Computed values

Formula; Symmetry; System; Method; Remark; Result
Ru(cyclo[CCHCHCHCHCH]) adsorbed on Ru(10-15); -; -; optB88-vdW//rev-vdW-DF2; the same calculation in rev-vdW-DF2 missed its lab check; formation energy w.r.t. Ru(s) + CH4(g) + H2(g) 4.81 eV
fluorinated bixbyite In2O3(111), with 3.4 bridging F per nm², after adsorbing 1.1 HF per nm²; -; 1.78 nm² cell; HSE06//r2SCAN+rVV10; a rebuilt layer, which a real surface needn't reach; "highest occupied energy level in the top half of the slab with respect to vacuum -7.91 eV; LUMO level of the upper half of the slab relative to vacuum -5.12 eV"
single adsorbed Mo atom on Mo(110) surface-alloyed with In to 25% of the top layer; -; -; r2SCAN+rVV10; "not checked against measurements; the added element's arrangement is assumed"; "lowest hopping diffusion barrier 1.692 eV; activation energy for adatom exchange with a surface atom 2.243 eV"
melt-quenched amorphous InGaZnO4 (quench rate 270 K/ps); -; "Ga atom (with a share of the trapped electrons; neighbours O at 1.85, 1.92 and 1.96 Å; nearest metal In at 2.76 Å; 1.69 Å from the defect) at an O vacancy (charge 0; the missing O was bonded to 1 In, 1 Ga and 2 Zn; nearest metals Ga at 1.7 Å, In at 1.8 Å, Zn at 2.5 Å, Zn at 2.6 Å and Ga at 3.4 Å)"; LAK on r2SCAN geometries; "such values missed their lab check; a learned potential made the glass"; "⁷¹Ga quadrupolar coupling constant C_Q -21.0 MHz; ηQ 0.83"
diamond cubic Si; -; pair made of substitutional germanium and interstitial nitrogen (Ge_{Si}–N_{i}), charge +1, Cs symmetry, local vibrational mode: the highest of 2, mainly a stretch of Si-N; DFT-r2SCAN; -; "ν_harm(¹⁵N) − ν_harm(¹⁴N) for isotopic substitution of the defect N -21.0 cm^-1; Δω_harm (²⁸Si→³⁰Si, one Si at 1.70 Å from defect N) -8.0 cm^-1"
hexagonal wurtzite ZnO(0001) surface hydroxylated with 5.6 bridge-bonded OH per nm²; -; "reaction O-ZnEt* + N2O → O-Zn(OEt)* + N2 (oxidant's insertion; following O-H* + ZnEt2 → O-ZnEt* + C2H6; the grafted Zn is bonded to one O and one OH of the surface), 1.08 nm² cell"; transition-state theory on r2SCAN+rVV10; "not checked against measurements; a structure isn't fully relaxed; the polar slab has an unscreened field"; "log10(rate/s⁻¹) per free site from the gas at 1 Torr, 100 °C -13.0; log10(rate/s⁻¹) per free site from the gas at 1 Torr, 200 °C -9.6; log10(rate/s⁻¹) per free site from the gas at 1 Torr, 300 °C -7.3; log10(rate/s⁻¹) per free site from the gas at 1 Torr, 400 °C -5.7; log10 of the surface reaction rate constant in s⁻¹, starting from the adsorbed state, at 100 °C -7.6; log10 of the surface reaction rate constant in s⁻¹, starting from the adsorbed state, at 200 °C -3.3"
CsRu2As2; I4/mmm; r2SCAN structure; HSE06 + Boltzmann transport with a constant mean free path; "the same calculation in r2SCAN missed its lab check; so anisotropic that a polycrystal's value can lie far from the mean"; "ordinary Hall coefficient for B ∥ a and ωcτ ≪ 1 at 295 K (RH < 0 for electrons) 5.19 ×10⁻¹⁰ m³/C; normal Hall coefficient at 295 K in a weak magnetic field parallel to c (negative for n-type conduction) 6.83 ×10⁻¹⁰ m³/C; directional mean of the ordinary Hall coefficient for ωcτ ≪ 1 at 295 K (RH < 0 for electrons) 5.74 ×10⁻¹⁰ m³/C"
the gas-phase dissociation Co(CO)(NO)(PF3) → Co(CO)(NO) + PF3; -; -; B2GP-PLYP-D3(BJ)//ωB97X-D3(BJ); not checked against measurements; ΔE_diss(0 K) 1.33 eV